Within hybrid DFT (HSE06), tetragonal AgGdOSe (P4/nmm) is found to have a magnetic moment of 1.75 μB/atom.
Within DFT-PBEsol, tetragonal Ni₂Pd₂CoFe₅ (P4/mmm) (ε_biax = -1% in the (001) plane) is found to have a magnetic moment of 1.69 μB/atom.